Calculated properties

* layered LCO (space group R$\bar{3}$m, no. 166), uniaxially strained by +2.4% along [1$\bar{1}$00]: HSE computed E$_{g}$ (direct) 4.275 eV
* L12 NbZn$_{3}$: WC computed band gap E$_{g}$ 0.00 eV
* ordered Rb$_{0.5}$K$_{1.5}$NaAs (space group P3m1, no. 156), -3% strain along [11$\bar{2}$0], no Poisson relaxation: r²SCAN lowest zone-center optical phonon frequency (negative if imaginary) 49.14 cm^-1
* B$_{2}$PAs (space group P$\bar{4}$m2, no. 115): GGA-PBEsol computed band gap E$_{g}$ 0.93 eV
* V6CrMo3 (space group Amm2): r²SCAN electronic density of states near the Fermi level (within about 0.4 eV) 1.069 states/eV per atom, frequency of the highest optical mode at Γ in the computed cell 300.6 cm^-1, alloy formation enthalpy from the I4/mmm parent compounds V$_{3}$Cr$_{2}$ and V$_{3}$Mo$_{2}$ 15.59 meV per atom
* ZnTiF$_{6}$ (zinc hexafluorotitanate) (space group P$\bar{1}$, no. 2): GGA-PBEsol average volume per atom 13.8 Å^3/atom
* MgPd2Ag (space group Fm-3m): EAM (force field) C11 113.6 GPa, C12 120.0 GPa, C44 70.15 GPa
* Sr4MgSe5 (space group R-3m): PET-OMAD-S (machine-learned potential) lowest zone-center optical phonon frequency (negative if imaginary) 47.07 cm^-1, average lattice thermal conductivity at room temperature 3.462 W/m-K, κ$_{ph}$(300 K) perpendicular to the c axis 3.184 W/m-K, lattice thermal conductivity in the c direction at room temperature 4.016 W/m-K, orientation-averaged phonon thermal conductivity at room temperature for isotopically pure material 3.520 W/m-K